{"compound": "RhAgNiAl5", "space_group": "P3m1", "system": "at 4 GPa", "method": "r²SCAN", "change in volume [%]": -2.843}
{"compound": "Zr2TiSe3Te3", "space_group": "P3m1", "system": "at 4.5 GPa", "method": "r²SCAN+D3(BJ)", "change in volume [%]": -10.28}
{"compound": "W3VS6Se2", "space_group": "P3m1", "system": "at 4 GPa", "method": "r²SCAN+D3(BJ)", "change in volume [%]": -6.377}
{"compound": "Nb4GaC2P", "space_group": "P-6m2", "system": "at 4.5 GPa", "method": "r²SCAN", "change in volume [%]": -2.120}
{"compound": "Sc3InAlN5", "space_group": "R3m", "system": "at 2 GPa", "method": "r²SCAN", "change in volume [%]": -0.902}
{"compound": "Ba2AuAg3Ge4", "space_group": "P-4m2", "system": "at 6 GPa", "method": "r²SCAN", "change in volume [%]": -7.245}
{"compound": "CO2", "space_group": "R-3c", "system": "at 1 GPa", "method": "HSE06+D3", "change in volume [%]": -9.760}
{"compound": "C18H10Te4", "space_group": "P-1", "system": "at 4.5 GPa", "method": "r²SCAN+D3(BJ)", "change in volume [%]": -17.75}
{"compound": "Ba3SiS4O", "space_group": "R3m", "system": "at 1.5 GPa", "method": "HSE", "change in volume [%]": -3.425}
{"compound": "TaV2Nb2Si10", "space_group": "I4/mmm", "system": "at 2.5 GPa", "method": "r²SCAN", "change in volume [%]": -1.336}
{"compound": "Cu2NiSn", "space_group": "R3m", "system": "at 5 GPa", "method": "r²SCAN", "change in volume [%]": -3.134}
{"compound": "Na3AlF6", "space_group": "I4/mmm", "system": "at 15 GPa", "method": "HSE", "change in volume [%]": -19.65}